Q: What does r2SCAN meta-GGA give for CaNiAl4 (Cmcm, orthorhombic)?
A: The orbital-resolved DOS at E_F for Ca 3d (eV⁻¹ per Ca atom) is 0.28, the orbital-resolved DOS at E_F for Ni 3d (eV⁻¹ per Ni atom) is 0.25 and the orbital-resolved DOS at E_F for Al 3p (eV⁻¹ per Al atom) is 0.25.

Q: What does r2SCAN meta-GGA give for Hf4NbRh3 (Pmmm)?
A: The orbital-resolved DOS at E_F for Hf 5d (eV⁻¹ per Hf atom) is 0.47, the orbital-resolved DOS at E_F for Nb 4d (eV⁻¹ per Nb atom) is 1.15 and the orbital-resolved DOS at E_F for Rh 4d (eV⁻¹ per Rh atom) is 0.31.

Q: What does r2SCAN meta-GGA give for HfCoPtZn (F-43m)?
A: The orbital-resolved DOS at E_F for Hf 5d (eV⁻¹ per Hf atom) is 0.48, the orbital-resolved DOS at E_F for Co 3d (eV⁻¹ per Co atom) is 0.20, the orbital-resolved DOS at E_F for Pt 5d (eV⁻¹ per Pt atom) is 0.13 and the orbital-resolved DOS at E_F for Zn 3d (eV⁻¹ per Zn atom) is 0.009.

Q: What does r2SCAN meta-GGA give for Mg8Au2Sn (Cm, monoclinic)?
A: The orbital-resolved DOS at E_F for Au 5d (eV⁻¹ per Au atom) is 0.030, the orbital-resolved DOS at E_F for Sn 5s (eV⁻¹ per Sn atom) is 0.034 and the orbital-resolved DOS at E_F for Sn 5p (eV⁻¹ per Sn atom) is 0.35.

Q: What does r2SCAN meta-GGA give for SrAgSn (Imm2, orthorhombic)?
A: The orbital-resolved DOS at E_F for Sr 4d (eV⁻¹ per Sr atom) is 0.39, the orbital-resolved DOS at E_F for Ag 4d (eV⁻¹ per Ag atom) is 0.031, the orbital-resolved DOS at E_F for Sn 5s (eV⁻¹ per Sn atom) is 0.041 and the orbital-resolved DOS at E_F for Sn 5p (eV⁻¹ per Sn atom) is 0.32.

Q: What does r2SCAN meta-GGA give for SrIrZn2Ga (P4/mmm, tetragonal)?
A: The orbital-resolved DOS at E_F for Sr 4d (eV⁻¹ per Sr atom) is 0.83, the orbital-resolved DOS at E_F for Ir 5d (eV⁻¹ per Ir atom) is 0.38, the orbital-resolved DOS at E_F for Zn 3d (eV⁻¹ per Zn atom) is 0.006, the orbital-resolved DOS at E_F for Ga 4s (eV⁻¹ per Ga atom) is 0.009 and the orbital-resolved DOS at E_F for Ga 4p (eV⁻¹ per Ga atom) is 0.29.

Task: estimate the r2SCAN+rVV10 result for As4Te3 (R-3m).
Answer: orbital-resolved DOS at E_F for As 4s (eV⁻¹ per As atom) 0.007, orbital-resolved DOS at E_F for As 4p (eV⁻¹ per As atom) 0.055, orbital-resolved DOS at E_F for Te 5s (eV⁻¹ per Te atom) 0.005 and orbital-resolved DOS at E_F for Te 5p (eV⁻¹ per Te atom) 0.035

Task: estimate the r2SCAN meta-GGA result for MgGa2 (P63/mmc, hexagonal).
Answer: orbital-resolved DOS at E_F for Ga 4s (eV⁻¹ per Ga atom) 0.083 and orbital-resolved DOS at E_F for Ga 4p (eV⁻¹ per Ga atom) 0.18